## Sr2CaCd2Sb2F4 (space group I4/mmm)
HSE06 with spin-orbit coupling where it matters, at 300 K results
HSE06 hole DOS mass: 0.81 m_e